At the r2SCAN level, O$_{4}$SeTi (space group Pna2$_{1}$) shows a r2SCAN high-frequency relative permittivity of 5.24.

According to PBEsol, P$_{3}$STi$_{4}$ (space group P$\bar{6}$m2) has an atomic volume of 15.1 Å^3/atom.

At the rev-vdW-DF2 level, SbTe$_{3}$ (space group R$\bar{3}$m) shows a net magnetization of 0.00 μB/atom.

At the r2SCAN level, TlAgS (space group Pnma) shows a mass per unit volume of 7.84 g/cm3, an energy relative to the most stable decomposition products of 13 meV per atom and an atomization energy per atom of 2.92 eV/atom.

At the r2SCAN level, GaNTi$_{2}$ (space group P6$_{3}$/mmc) shows a r.m.s. velocity on the Fermi surface of 4.21 10⁵ m/s, an intraband plasma frequency for a-axis polarisation of 3.84 eV, a b-axis plasma energy ħω_p of 3.84 eV, an intraband plasma frequency for c-axis polarisation of 3.77 eV and a largest plasma frequency divided by the smallest of 1.02.

At the HSE06 level, ClK$_{2}$SbSn (space group P3m1) shows a theoretical lowest direct bandgap of 1.66 eV.

According to r2SCAN+U, O$_{6}$PbRb$_{4}$Ti (space group C2/m) has a ΔE$_{f}$ of -2.01 eV/atom.

At the r2SCAN+rVV10 level, PdPt$_{2}$Te$_{3}$ (space group P6$_{3}$/mmc) shows a mass per unit volume of 11.26 g/cm3, an energy relative to the most stable decomposition products of 138 meV per atom, an atomization energy per atom of 4.25 eV/atom and a density of states at the Fermi level of 0.59 per eV per atom.